DFT results

SiO2 in P212121, Pt substituting for Si (site 1 of 2), 6.25% Pt by DD-PBE0 (remark: doubtful) => theoretical widest gap near the Fermi level 4.734 eV [experiment: undoped SiO2 (phase not stated): band gap 9.0 eV (300 K)]
Ta2NbIn2Se6 (10-11) surface in R32, thickness t = 5.1 Å by DFT-r2SCAN => mean distance to the nearest neighbour 2.606 Å, distance between the film's outermost nuclei 4.960 Å, shortest distance between two atoms 2.497 Å
Mg3Hf2TiN6, (100) film, about 13 Å thick (on the ordered crystal's own axes), with Ca for the outermost Mg by DFT-PBEsol => mean distance to the nearest neighbour 2.117 Å, height between the outermost atoms 11.52 Å, distance from a replaced site to the nearest atom of the rest of the film 2.301 Å
ScPtO4 in P-1 by SevenNet-l3i5 (machine-learned potential) => volume 13.0 Å³ per atom
WMo2STe4Se in Cm by r2SCAN+rVV10 => volume 24.1 Å³ per atom
CsVMo2O8 in P-3, W substitutional on Mo, on 1 of 6 sublattice sites by DFT-r2SCAN => net spin moment of the cell 6 μB, largest spin moment on one atom 1.519 μB
La2H2Cl3I in P3m1, neutral F interstitial, 32-atom cell, from the pure elements by r2SCAN+rVV10 (remark: doubtful: it includes the strain energy of another functional's geometry) => defect formation energy -1.45 eV
La3ZnO in Imma, neutral La antisite on the Zn site, 30-atom host supercell, chemical potentials taken from the elemental phases by optPBE-vdW (remark: doubtful: it includes the strain energy of another functional's geometry) => defect formation energy 1.22 eV